crystal  symmetry  case  method  remark  result
hydroxylated rutile SnO2(110), with 4.7 terminal OH and 4.7 bridging OH per nm²  -  surface O atom (bonded to Sn, and to Hf of the adsorbate; level with the adsorbate-free surface's top heavy atom) beside the adsorbed product of the step O-H* + HfCl4 → O-HfCl3* + HCl, coverage 0.78 per nm²  HSE06 ΔSCF on r2SCAN+rVV10 geometries  its lab check passed, but had no case like this; the product may have lower forms  O 1s binding energy (referenced to the vacuum level of the adsorbate-free surface, calibrated to one measured line) 535.19 eV; O 1s chemical shift referenced to the substrate's own O 1s line -0.84 eV
gaseous SiI4⁺  -  doublet, rearranged, cation of: silicon tetraiodide  ωB97X-D3(BJ)  -  shortest Si–I distance 2.346 Å
polar orthorhombic (Pca21) HfO2 with La on 6.25% of the cation sites and Mo on 3.12% of the cation sites  -  stress-free, one quasi-random Hf29La2MoO64 cell  HSE06 on r2SCAN+rVV10 geometries  not checked against measurements  computed band gap (counting any defect levels) 3.13 eV
amorphous SiO$_2$ with an areal fluorine density of 4.1 atoms/nm²  -  etch step (*O)SiF3 + CF4(g) → *OCF3 + SiF4(g) (CF4 breaking the last Si-O back bond; once the site has reacted with 1 HF), Si site with initial Si-F bond lengths of 1.56, 1.57 and 1.57 Å and Si-O of 1.61 Å, cleavage of the 1.61 Å bond, 1.45 nm² surface cell  RPBE//r2SCAN+rVV10  not checked against measurements; one patch of a glass that a learned potential made; one site of one small amorphous model; the surface is metastable, as it has a lower form  adsorption energy ΔE$_{ads}$ of the unreacted species (more negative = more strongly bound) 0.17 eV; ΔE (separated reactants → separated products) -0.05 eV; reaction energy before product desorption (relative to isolated reactants) 0.36 eV; desorption energy of the gas-phase product -0.40 eV
InGaZnO$_4$ quenched into the amorphous state at 270 K ps⁻¹  -  O atom (neighbours Zn at 1.96 Å (which has 4 O), Zn at 1.99 Å (5 O), In at 2.08 Å (4 O), Zn at 2.16 Å (4 O); 3.14 Å from the defect) at an O vacancy holding one H (charge +1; as H on metal; the missing O was bonded to 2 In and 1 Ga; nearest metals Ga at 1.5 Å, In at 2.2 Å, In at 2.7 Å, Ga at 3.5 Å and Ga at 3.6 Å)  HSE06 ΔSCF on r2SCAN geometries  not checked against measurements; a learned potential made the glass; without the cell's charged background, about 0.2 eV higher per unit of positive charge  XPS chemical shift ΔE$_b$ of the O 1s level relative to its mean in the defect-free film -0.25 eV
wurtzite zinc(II) oxide  No. 186  tin on the zinc site, net charge +2 e  r2SCAN meta-GGA  -  Sn-O bond length (3 nearest O atoms) 1.98 Å; Sn–O bond-stretching force constant (3 nearest O neighbours) 15.9 eV/Å²; Sn–O distance (4th nearest O atom) 1.99 Å; bond-stretching force constant k between Sn and its 4th closest O atom 14.6 eV/Å²
Ti-precovered (17.6 atoms/nm²), Si-terminated C54-TiSi$_2$(111) with adsorbed TiF$_4$  -  1.36 nm² surface supercell  RPBE//rev-vdW-DF2  the same calculation in rev-vdW-DF2 missed its lab check on clean surfaces; the program warned about an electronic state  adsorbate binding energy (negative = attractive) -3.26 eV
reaction MoH(NH3)Cp2* → MoH(NH2)Cp2* + H* on Mo/N-terminated β-Mo2N(001)  -  -  optB88-vdW//rev-vdW-DF2  the same calculation in rev-vdW-DF2 missed its lab check  activation barrier relative to the adsorbed reactant 1.14 eV
a-In-Zn-O (cation ratio In:Zn = 5:1)  -  In atom (neighbours O at 2.05, 2.12, 2.22 and 2.34 Å; nearest metal In at 3.24 Å; 3.77 Å from the defect) with the most spin in its sphere at an O vacancy holding one H (charge 0; as H on metal; the missing O was bonded to 3 In and 1 Zn; nearest metals Zn at 2.1 Å, In at 2.1 Å, In at 2.2 Å, In at 2.4 Å and In at 3.4 Å)  LAK on r2SCAN geometries  a learned potential made the glass; it may ionize in a larger cell; this form is never the stable one in HSE06  spin-up minus spin-down s-electron count in the atomic PAW sphere 0.145 electrons; p component of the local spin magnetization in the PAW sphere 0.097 electrons; d-projected spin population within the atomic PAW sphere -0.004 electrons
monoclinic ordered Hf$_{0.5}$Zr$_{0.5}$O$_2$  No. 7  pair made of silicon on the hafnium site and gallium on the hafnium site, polar orthorhombic phase, Hf and Zr in alternate (001) planes, charge -1, atom: Ga with 6 O at 1.93 to 2.07 Å, part of the defect  HSE06 ΔSCF on r2SCAN geometries  such values missed their lab check, which had only other elements  Ga 2p core-level binding energy shift relative to substitutional Ga on the Hf site in charge state -1 -0.03 eV
Rb–Zr pair (neutral atoms, isolated)  -  lowest state found, referenced to the free atoms  scalar-relativistic CCSD(T)  not checked against measurements  E$_{int}$ at R = 0.4 Å 4344.4 eV; E$_{int}$ at R = 0.45 Å 3180.6 eV; E$_{int}$ at R = 0.5 Å 2290.0 eV; E$_{int}$ at R = 0.6 Å 1238.5 eV; E$_{int}$ at R = 0.7 Å 735.2 eV; E$_{int}$ at R = 0.8 Å 466.9 eV
Ni_Mo in free-standing monolayer 2H-MoTe$_2$  -  -  rev-vdW-DF2  such values missed their lab check  charge-state transition level (0/-) referenced to the VBM 0.79 eV; charge-state transition level (0/-) under the CBM 0.32 eV; (0/-1) transition level referenced to vacuum -4.29 eV; charge-state transition level (-/2-) referenced to the VBM 1.37 eV; charge-state transition level (-/2-) under the CBM -0.26 eV; (-1/-2) transition level referenced to vacuum -3.71 eV
Ag–W pair (neutral atoms, isolated)  -  lowest-lying state found, classical elastic scattering, repulsive part of the interaction, W initially at rest, vs. Ag lab kinetic energy  scalar-relativistic r2SCAN  not checked against measurements  nuclear stopping power per unit atomic number density at 159 eV 380 eV Å²; nuclear stopping power per unit atomic number density at 476 eV 748 eV Å²; nuclear stopping power per unit atomic number density at 1587 eV 1470 eV Å²; nuclear stopping power per unit atomic number density at 4760 eV 2510 eV Å²
bare W(110)  -  reaction Ta(NtBu)(NMe2)3 → Ta(NtBu)(NMe2)2* + NMe2* (Ta(NtBu)(NMe2)3 = (tert-butylimido)tris(dimethylamido)tantalum) at a full inhibitor layer of (dimethylamino)trimethylsilane (bound by SiMe3(NMe2) → SiC5H14N* + ½ H2; 2.0 per nm²), 1.48 nm² cell, gas at 10 Pa  transition-state theory on rev-vdW-DF2//r2SCAN+rVV10  not checked against measurements; the inhibitors move aside, over an unknown barrier; with estimated vibrations  log10[k(250 °C)/s⁻¹] for the adsorbed precursor state reacting -16.3
the reaction cyclo[CCHCH(O)CHCH]* → cyclo[CCCH(O)CHCH]* + H* on Ru(10-11)  -  -  harmonic transition-state theory on RPBE//rev-vdW-DF2  -  log₁₀ of the forward rate constant k$_f$ (s⁻¹) at 200 °C 3.9; log₁₀ of the forward rate constant k$_f$ (s⁻¹) at 300 °C 5.6; log₁₀ of the forward rate constant k$_f$ (s⁻¹) at 400 °C 6.7; common logarithm of the rate constant of the back reaction in s⁻¹ per site, at 300 °C and unit coverages 7.7
AlH$_2$Cl* → AlH$_2$* + Cl* on Al/Sc-terminated Al$_3$Sc(111)  -  -  harmonic transition-state theory on RPBE//rev-vdW-DF2  the saddle has no imaginary mode on a rigid slab  log₁₀ of the forward rate constant k$_f$ (s⁻¹) at 200 °C 10.5; log₁₀ of the forward rate constant k$_f$ (s⁻¹) at 300 °C 10.8; log₁₀ of the forward rate constant k$_f$ (s⁻¹) at 400 °C 11.1; common logarithm of the rate constant of the back reaction in s⁻¹ per site, at 300 °C and unit coverages 9.6; log10 of the fraction of gas-phase collisions with the surface that lead to reaction at 300 °C 0.0
amorphous HfO$_2$ film surface with an areal OH density of 6.7/nm²  -  reaction O-H* + HfCl4 → O-HfCl3* + HCl, surface cell area 1.19 nm², p = 10 Pa  transition-state theory on ωB97M-V//r2SCAN+rVV10  not checked against measurements; one patch of a glass that a learned potential made  Arrhenius desorption energy E$_{des}$ of the gaseous product, T = 250 °C 0.19 eV; common logarithm of k$_{des}$ in s⁻¹ for the volatile product at 250 °C 12.4
gas-phase dissociative electron attachment e⁻ + Hacac → CH3C(O)CHC(CH2)OH⁻ + H  -  parent molecule: acetylacetone (enol)  r2SCAN-D4//ωB97X-D3(BJ)  not checked against measurements  0 K thermochemical limit for the reaction 1.75 eV
wurtzite-type GaN with magnesium substituted on 8.33% and hafnium on 8.33% of the cation sites  -  zero stress, one Ga$_{40}$Mg$_4$Hf$_4$N$_{48}$ special quasirandom structure (SQS)  DFT-LDA  not checked against measurements  a 3.203 Å; lattice constant c 5.153 Å
gaseous LiCp  -  name: (cyclopentadienyl)lithium  ωB97X-D3(BJ)  -  q$_{Hirshfeld}$(Li) 0.48 e; charge on the Cp moiety from Hirshfeld population analysis -0.47 e
electron ionization of gaseous Si$_2$H$_3$ with neutral loss of SiH$_2$ to leave SiH⁺ and 2 free electrons  -  parent molecule: disilenyl radical  B2GP-PLYP-D3(BJ)//ωB97X-D3(BJ)  not checked against measurements  0 K thermochemical limit for the reaction 10.32 eV
stepped Si(001)-(2×1) (rebonded SB steps, otherwise clean)  -  reaction Br* + H* → HBr(g) (recombinative desorption) at two neighbouring rebonded atoms at a step's foot (Ge-Br and Ge-H), surface cell area 4.73 nm²  HSE06-D3(BJ)//r2SCAN+rVV10  r2SCAN+rVV10 missed its lab check on barriers; a structure isn't fully relaxed; no saddle was found; the steps were kept buckled, though a level form with spins is lower in some methods  activation barrier 2.31 eV
atomic Cl adsorbed on hydroxylated α-Al2O3(0001), with 15.3 bridging OH per nm²  -  0.73/nm² coverage  RPBE-D3//r2SCAN+rVV10  not checked against measurements  electronic adsorption energy ΔE$_{ads}$, exothermic negative -1.08 eV; E$_{ad}$ referenced to 0.5 Cl$_2$ 0.21 eV
electron-impact ion-pair formation from gas-phase CH$_2$FCl giving CH$_2$F⁺ and Cl⁻  -  -  r2SCAN-D4//ωB97X-D3(BJ)  not checked against measurements  0 K thermochemical limit for the reaction 9.16 eV